Computed values

crystal & symmetry & system & method & remark & result & observed \\
\hline
ordered Cd$_{0.5}$Zn$_{0.5}$Te & Pmc2$_{1}$ & - & r2SCAN & - & minimum optical phonon frequency ω$_{min}$ at the Γ point (imaginary modes negative) 31.28 cm⁻¹; one-third of the trace of the high-frequency dielectric tensor 7.524; long-wavelength index of refraction (isotropic average) 2.743 & - \\
Ba$_{2}$SrCu$_{3}$O$_{6}$ & C2/m & +2.4% biaxial strain in the (100) plane & PET-OMAD-S (machine-learned potential) & - & minimum optical phonon frequency ω$_{min}$ at the Γ point (imaginary modes negative) 96.43 cm⁻¹ & - \\
ordered Ga$_{0.25}$Al$_{0.75}$Sb$_{0.75}$As$_{0.25}$ & Pmm2 & - & optB88-vdW & - & minimum optical phonon frequency ω$_{min}$ at the Γ point (imaginary modes negative) 62.45 cm⁻¹ & - \\
CoPdCu$_{2}$N & P4/mmm & -3% biaxial strain in the (001) plane & PBEsol & - & minimum optical phonon frequency ω$_{min}$ at the Γ point (imaginary modes negative) 141.3 cm⁻¹ & - \\
Mg$_{2}$HgZn$_{3}$O$_{6}$ & P3m1 & - & PBEsol & - & minimum optical phonon frequency ω$_{min}$ at the Γ point (imaginary modes negative) 21.28 cm⁻¹ & - \\
Sr$_{2}$AsI & R-3m & +3% uniaxial strain along [1-100], other dimensions held & r2SCAN & - & minimum optical phonon frequency ω$_{min}$ at the Γ point (imaginary modes negative) 49.23 cm⁻¹ & - \\
PtNi$_{5}$ & P-6m2 & - & MEAM (force field) & - & minimum optical phonon frequency ω$_{min}$ at the Γ point (imaginary modes negative) 58.05 cm⁻¹ & - \\
FeGeF$_{6}$ & R-3 & - & PBEsol & - & minimum optical phonon frequency ω$_{min}$ at the Γ point (imaginary modes negative) 103.6 cm⁻¹ & - \\
AgCdAlTe$_{3}$ & Cm & - & HSE06 & - & minimum optical phonon frequency ω$_{min}$ at the Γ point (imaginary modes negative) 32.84 cm⁻¹ & - \\
Al$_{6}$PAs$_{4}$Sb & P3m1 & on the lattice of Ga6PAs4Sb & GFN1-xTB (tight binding) & - & minimum optical phonon frequency ω$_{min}$ at the Γ point (imaginary modes negative) 29.90 cm⁻¹ & - \\
Sc$_{3}$In$_{3}$HfSe$_{8}$ & R-3m & - & PET-OMAD-S+D3(BJ) (machine-learned potential) & - & minimum optical phonon frequency ω$_{min}$ at the Γ point (imaginary modes negative) 44.21 cm⁻¹ & - \\
ScBr$_{2}$I & C2/m & on the lattice of TlBr2I & rVV10 & - & minimum optical phonon frequency ω$_{min}$ at the Γ point (imaginary modes negative) -148.3 cm⁻¹ & - \\
B3P2Sb & P-4m2 & - & PET-MAD-S 1.6 (machine-learned potential) & - & minimum optical phonon frequency ω$_{min}$ at the Γ point (imaginary modes negative) 106.2 cm⁻¹ & - \\
HfNiZn$_{2}$ & F-43m & on the lattice of HfPdZn2 & PBEsol & doubtful: differences from other cells or methods may come from unequal k-meshes, smearings or other settings & minimum optical phonon frequency ω$_{min}$ at the Γ point (imaginary modes negative) 107.8 cm⁻¹ & - \\
MgHgGe2As3P & P1 & - & PBEsol & - & minimum optical phonon frequency ω$_{min}$ at the Γ point (imaginary modes negative) 39.17 cm⁻¹ & - \\
BaFeO$_{3}$ & Pm-3m & -2.25% biaxial strain in the (001) plane, other dimensions held & PBEsol & - & minimum optical phonon frequency ω$_{min}$ at the Γ point (imaginary modes negative) 185.8 cm⁻¹ & - \\
CuSiNS & P6$_{3}$mc & - & PBEsol & - & minimum optical phonon frequency ω$_{min}$ at the Γ point (imaginary modes negative) -157.3 cm⁻¹ & - \\
SrLiAs & P-6m2 & - & HISS+SOC & - & minimum optical phonon frequency ω$_{min}$ at the Γ point (imaginary modes negative) 100.1 cm⁻¹ & - \\
LaAgF4 & P4/mmm & - & WC & - & minimum optical phonon frequency ω$_{min}$ at the Γ point (imaginary modes negative) 73.05 cm⁻¹ & - \\
Ge5C & P21 & +4.5% uniaxial strain along [010] & PET-MAD-S 1.6 (machine-learned potential) & - & minimum optical phonon frequency ω$_{min}$ at the Γ point (imaginary modes negative) 57.90 cm⁻¹ & - \\
W$_{2}$Nb & Cmmm & - & r2SCAN & - & minimum optical phonon frequency ω$_{min}$ at the Γ point (imaginary modes negative) 120.5 cm⁻¹ & - \\
Zr$_{4}$TiMoN$_{6}$ & P3m1 & - & SevenNet-0 (machine-learned potential) & - & minimum optical phonon frequency ω$_{min}$ at the Γ point (imaginary modes negative) 66.27 cm⁻¹ & - \\
ScRhPtSn & I-4m2 & - & PET-MAD-S 1.6 (machine-learned potential) & - & minimum optical phonon frequency ω$_{min}$ at the Γ point (imaginary modes negative) 80.36 cm⁻¹ & - \\
NaIBr$_{6}$ & R-3 & - & HSE06 & - & minimum optical phonon frequency ω$_{min}$ at the Γ point (imaginary modes negative) 41.28 cm⁻¹ & - \\
CaRhO$_{6}$I & P312 & on the lattice of BaRhO6I & PBEsol & doubtful: two programs disagree under PBEsol & minimum optical phonon frequency ω$_{min}$ at the Γ point (imaginary modes negative) -60.06 cm⁻¹ & - \\
Zr$_{3}$Si$_{3}$N$_{8}$ & R-3m & - & HSE06 & - & minimum optical phonon frequency ω$_{min}$ at the Γ point (imaginary modes negative) 141.6 cm⁻¹ & - \\
LiCd2GaS4 & I-42m & - & r²SCAN+D4 & - & minimum optical phonon frequency ω$_{min}$ at the Γ point (imaginary modes negative) 67.72 cm⁻¹; one-third of the trace of the high-frequency dielectric tensor 4.966; long-wavelength index of refraction (isotropic average) 2.228; birefringence Δn (n$_{e}$ − n$_{o}$) 0.038 & - \\
mazorite (Ba$_{3}$P$_{2}$O$_{8}$) & - & +2.25% shear strain between [1-100] and [11-20] & r2SCAN & - & minimum optical phonon frequency ω$_{min}$ at the Γ point (imaginary modes negative) 64.00 cm⁻¹; one-third of the trace of the high-frequency dielectric tensor 3.111; long-wavelength index of refraction (isotropic average) 1.764 & unstrained Ba3P2O8 (R-3m): refractive index 1.645 (at 589 nm, greatest principal value) \\
RbNaAuAs & Ama2 & - & PBEsol & - & minimum optical phonon frequency ω$_{min}$ at the Γ point (imaginary modes negative) 44.08 cm⁻¹ & - \\
kawazulite (Bi$_{2}$Te$_{2}$Se) & - & -1.5% uniaxial strain along [1-100] & r²SCAN+D3(BJ) & - & minimum optical phonon frequency ω$_{min}$ at the Γ point (imaginary modes negative) 36.96 cm⁻¹ & - \\
MgCuInSn & P3m1 & - & PBEsol & - & minimum optical phonon frequency ω$_{min}$ at the Γ point (imaginary modes negative) 84.38 cm⁻¹; phonon-limited in-plane resistivity ρ$_{ab}$ at 300 K 12.87 micro-ohm cm; 300 K lattice-scattering resistivity along c 14.61 micro-ohm cm; electron-phonon coupling constant λ 0.385; electron mean free path at 300 K 12.21 nm & - \\
ordered CdS$_{0.4}$Se$_{0.6}$ & R3m & +1% biaxial strain in the (0001) plane, other dimensions held & Stillinger-Weber (force field) & - & minimum optical phonon frequency ω$_{min}$ at the Γ point (imaginary modes negative) 44.24 cm⁻¹ & - \\